First-principles data

When CHCHCHCCHCH* → CHCHCCH* + C₂H₂* on Ru(101̄1) is calculated with optB88-vdW//rev-vdW-DF2 (remark: the same calculation in rev-vdW-DF2 missed its lab check), the activation barrier from the adsorbed reactant is 0.67 eV.
We ran rev-vdW-DF2 on the reaction Mo(NH)Cl* → MoNCl* + H* on Mo/N-terminated β-Mo2N(001) (remark: this method missed its lab check) and found that its activation barrier from the adsorbed reactant is 1.08 eV.